formula; space group; system; functional; remark; substitution energy E_sub [eV]
Fe5Si3; P63/mcm; Ti substituting for Fe (15-fold site), 1 in 20; r2SCAN meta-GGA; -; -1.2
Ta2O5; Cmmm; Sc substituting for Ta, 1 in 12; HSE06 hybrid DFT; doubtful: it includes the strain energy of another functional's geometry; 4.3